Calculated properties

PBEsol gives the (001) surface of V4AgTe8 (space group #216) (16.3 Å thick film) a density of states within about 0.2 eV of the Fermi level of 0.544 states/eV per atom, a spin polarisation near the Fermi level of 30.24 % and a largest spin moment on one atom of 1.663 μB.

HSE06 predicts that the (110) surface of Mg4La2AuAg (space group #38) (8.0 Å thick film) has a density of states within about 0.2 eV of the Fermi level of 0.576 states/eV per atom.

PBEsol gives a neutral Si vacancy (next to 3 Ge and 1 Si) in Sn5Ge4Si3 (space group Cm) (36-atom cell) a density of states within about 0.4 eV of the Fermi level of 0.188 states/eV per atom.

r²SCAN predicts that a neutral vanadium antisite on the Co site in VCo2Ga3 (space group #123) (pure-element reservoirs, 24-atom supercell) (remark: doubtful) has a formation energy of 0.12 eV.

LDA gives Au4Ag2Li3 (space group C2/m) a density of states within about 0.4 eV of the Fermi level of 0.251 states/eV per atom.

PBEsol predicts that a neutral Au antisite on the Ag site (Au_Ag) in Au2AgTe4 (space group #15) (supercell size: 28 atoms) has a density of states within about 0.4 eV of the Fermi level of 0.389 states/eV per atom.

HSE06+D3 predicts that a sheet of In6Ga2TeSe7 (space group Cm) (2 layers) (remark: doubtful) has an ionization potential of 5.86 eV.

r²SCAN gives a neutral Ba vacancy (site 1 of 2) in Ba2F2BrI (space group P4mm) (24-atom cell) a net spin moment of the cell of 2 μB and a largest spin moment on one atom of 1.053 μB.

HSE06 predicts that Mg3Zn3B2N6 (space group #107) has a theoretical band gap of 0.94 eV.

LDA gives the (11-20) surface of ZnSe (space group #160) (8.0 Å thick film) a theoretical smallest direct gap of 1.936 eV. In experiments on bulk ZnSe (zincblende, F-43m), the band gap is 2.82 eV (0 K).

rSCAN predicts that La2Pt3PdSn2 (space group P3m1) has a density of states within about 0.4 eV of the Fermi level of 0.566 states/eV per atom.

PBEsol predicts that AlBiS2 (space group #166) has a formation energy of -0.81 eV per atom.